Simulation summary

amorphous B0.68H0.21C0.11 (ρ = 1.583 g/cm³) | r2SCAN+rVV10 (remark: a learned potential made the glass) | average coordination number 5.410 | average distance between bonded atoms 1.759 Å | formation energy 0.158 eV/atom | hydrostatic pressure -3.158 GPa